DFT results

At the DFT (r2SCAN) level, Cu2CdSiTe2S2 in No. 5 shows an average Bader charge of Cu of 0.40 e, an average Bader charge of Cd of 0.77 e, an average Bader charge of Si of 1.70 e, an average Bader charge of Te of -0.49 e and an average Bader charge of S of -1.14 e.